melt-quenched amorphous Se-Te-Ge (32 at.% Te and 8 at.% Ge, balance Se) by r²SCAN with HSE06's shift => computed Tauc gap 1.150 eV, refractive index n at λ = 1550 nm 3.102
melt-quenched amorphous Se-Sb-In-Ge (12 at.% Sb, 9 at.% In and 8 at.% Ge, balance Se) by r²SCAN with HSE06's shift => computed Tauc gap 1.591 eV
melt-quenched amorphous bismuth lanthanum silicon oxide (La/(Bi+La+Si) = 0.25, Si/(Bi+La+Si) = 0.14) by r²SCAN+U with HSE06's shift (remark: a learned potential made the glass) => computed Tauc gap 3.390 eV, refractive index n at λ = 633 nm 2.203
melt-quenched amorphous silicon lanthanum aluminum oxide (La/(Si+La+Al) = 0.31, Al/(Si+La+Al) = 0.16) by r²SCAN+U with HSE06's shift (remark: a learned potential made the glass) => computed Tauc gap 6.270 eV, refractive index n at λ = 633 nm 1.723
melt-quenched amorphous boron lanthanum silicon oxide (La/(B+La+Si) = 0.26, Si/(B+La+Si) = 0.18) by r²SCAN+U with HSE06's shift (remark: a learned potential made the glass) => computed Tauc gap 6.628 eV, refractive index n at λ = 633 nm 1.690
melt-quenched amorphous Se-As-In (20 at.% As and 18 at.% In, balance Se) by r²SCAN with HSE06's shift => computed Tauc gap 1.608 eV
amorphous Al56Si30La14 oxide by r²SCAN+U with HSE06's shift (remark: a learned potential made the glass) => computed Tauc gap 6.271 eV, refractive index n at λ = 633 nm 1.686
amorphous Ge28Sb7Si6Te59 by r²SCAN with HSE06's shift (remark: a learned potential made the glass; this method failed a lab check: Tauc gap, between like materials) => computed Tauc gap 0.663 eV
melt-quenched amorphous GeS (atomic ratio Ge:S = 50:50) by r²SCAN with HSE06's shift (remark: a learned potential made the glass; this method failed a lab check: Tauc gap, between like materials) => computed Tauc gap 0.822 eV
melt-quenched amorphous Te-Sb-Se (10 at.% Sb and 7 at.% Se, balance Te) by r²SCAN with HSE06's shift => computed Tauc gap 0.623 eV
melt-quenched amorphous Sb-Te-S (30 at.% Te and 11 at.% S, balance Sb) by r²SCAN with HSE06's shift (remark: a learned potential made the glass; this method failed a lab check: Tauc gap, between like materials) => computed Tauc gap 0.446 eV
melt-quenched amorphous Te-S-Sb (25 at.% S and 6 at.% Sb, balance Te) by r²SCAN with HSE06's shift => computed Tauc gap 0.884 eV, refractive index n at λ = 1550 nm 3.789
melt-quenched amorphous Al-La-O (cation ratio Al:La = 85:15) by r²SCAN+U with HSE06's shift (remark: a learned potential made the glass) => computed Tauc gap 5.858 eV, refractive index n at λ = 633 nm 1.743
melt-quenched amorphous Te-As-Sn (23 at.% As and 12 at.% Sn, balance Te) by r²SCAN with HSE06's shift (remark: a learned potential made the glass; this method failed a lab check: Tauc gap, between like materials) => computed Tauc gap 0.434 eV
melt-quenched amorphous Te-Ge-Sb-Se (28 at.% Ge, 13 at.% Sb and 6 at.% Se, balance Te) by r²SCAN with HSE06's shift (remark: a learned potential made the glass; this method failed a lab check: Tauc gap, between like materials) => computed Tauc gap 0.592 eV
melt-quenched amorphous aluminum germanium silicon lanthanum oxide (Ge/(Al+Ge+Si+La) = 0.28, Si/(Al+Ge+Si+La) = 0.26, La/(Al+Ge+Si+La) = 0.13) by r²SCAN+U with HSE06's shift (remark: a learned potential made the glass) => computed Tauc gap 5.406 eV, refractive index n at λ = 633 nm 1.692
melt-quenched amorphous SiLaAlON (25.7 at.% Si, 8.8 at.% La, 3.8 at.% Al, 43.7 at.% O and 17.9 at.% N) by r²SCAN+U with HSE06's shift (remark: a learned potential made the glass) => computed Tauc gap 4.920 eV, refractive index n at λ = 633 nm 1.814
amorphous As19Se47Te34 by r²SCAN with HSE06's shift => computed Tauc gap 1.164 eV, refractive index n at λ = 1550 nm 3.188
amorphous Ga19Te81 by r²SCAN with HSE06's shift => computed Tauc gap 0.869 eV, refractive index n at λ = 1550 nm 3.905
amorphous Si58Zn27La15 oxide by r²SCAN+U with HSE06's shift (remark: a learned potential made the glass) => computed Tauc gap 5.545 eV, refractive index n at λ = 633 nm 1.696
melt-quenched amorphous Te-Se-As (26 at.% Se and 16 at.% As, balance Te) by r²SCAN with HSE06's shift => computed Tauc gap 0.827 eV, refractive index n at λ = 1550 nm 3.926